Simulation summary

According to r²SCAN+rVV10, AcTe2S (Cmcm) has a ħω_p,b of 0.19 eV, a plasma frequency ωp along c of 7.79 eV and a plasma frequency maximized over polarization directions of 7.83 eV. At the r²SCAN+rVV10 level, Hg2AsF6 (I4/mmm, #139) shows a ħω_p,b of 2.69 eV, a plasma frequency ωp along c of 0.10 eV and a plasma frequency maximized over polarization directions of 2.69 eV. According to r²SCAN+rVV10, Bi3TeSe6 (P2_1/m, #11) has a ħω_p,b of 3.10 eV, a plasma frequency ωp along c of 0.16 eV and a plasma frequency maximized over polarization directions of 3.10 eV. According to r²SCAN+rVV10, YTe2S (Cmcm) has a ħω_p,b of 0.31 eV, a plasma frequency ωp along c of 8.48 eV and a plasma frequency maximized over polarization directions of 8.48 eV. According to r²SCAN+rVV10, Na2MgBi2 (P4/nmm) has a ħω_p,b of 5.28 eV, a plasma frequency ωp along c of 0.34 eV and a plasma frequency maximized over polarization directions of 5.28 eV.